{"formula": "Ge diffusion along the Cu(111)/Si-terminated 3C-SiC(111) coincidence interface", "case": "matched at 13:9 surface cells, rotated by 13.9°, SiC strained by -1.4% and -1.4%", "xc": "r2SCAN meta-GGA", "remark": "this method missed its lab check; an idealized interface", "energy of the substitutional Ge above the most stable state of Ge there [eV]": 0.00, "energy of the pair of substitutional Ge and a vacancy on Cu sites above the most stable state of Ge there [eV]": 0.93}
{"formula": "Ge diffusion along the coincidence interface of Ir(111) with O-terminated α-quartz SiO2(0001)", "case": "matched at 13:4 surface cells, rotated by 13.9°, SiO2 strained by -0.4% and -0.4%", "xc": "RPBE", "remark": "the same calculation in r2SCAN missed its lab check; an idealized interface", "energy of the substitutional Ge above the most stable state of Ge there [eV]": 0.12, "energy of the pair of substitutional Ge and a vacancy on Ir sites above the most stable state of Ge there [eV]": 0.00}